First-principles data

chalcopyrite GaLiSe₂
functional: WC
electron effective mass: 0.23 m0

tetragonal zircon BiVO4 (I41/amd), +1.6% uniaxial strain along [100], other dimensions held
functional: LDA
computed smallest direct gap: 2.687 eV

AgCu2PSe4 (I-42m)
functional: r²SCAN+D4+SOC
formation energy per atom: -0.18 eV per atom

Al₃CuLa (Fmm2, #42)
functional: PBEsol+SOC
mean density of states in a window of roughly ±0.4 eV centred on EF: 0.305 states/eV per atom

CdI2-type NiTe₂
functional: PBEsol
remark: doubtful
direction-averaged Drude plasma frequency: 5.357 eV
free-carrier plasma energy in the ab plane: 5.458 eV

In₂Ag₂MgSr (P3̄m1, #164)
functional: r2SCAN
mean density of states in a window of roughly ±0.2 eV centred on EF: 0.395 states/eV per atom

Cu2TeI6 (R-3)
functional: r²SCAN+D3(BJ)
remark: without LO-TO splitting
highest optical phonon frequency at Γ: 185 cm^-1

Zn₁₂Mn (Im3̄, #204)
functional: PBEsol
net spin moment: 0.16 Bohr magnetons per atom

CsKNa2S2 (P4mm)
functional: PBEsol+D3(BJ)
remark: doubtful: it includes the strain energy of another functional's geometry
formation energy per atom: -1.22 eV per atom

ScGdO₂ (R3̄m, #166), at a pressure of 8 GPa
functional: r²SCAN50
maximum atom-resolved spin moment: 6.853 μB

TlSe-type GaInTe₂ (I4/mcm, #140), -1% (110) biaxial strain
functional: HISS
mean atomic volume: 30.2 Å3/atom

Sn2Ge2S2TeSe (Pm)
functional: HSE06
remark: doubtful: it includes the strain energy of another functional's geometry
formation energy referenced to the Pmn21 phases of SnGeSSe and SnGeSTe: 3.615 meV per atom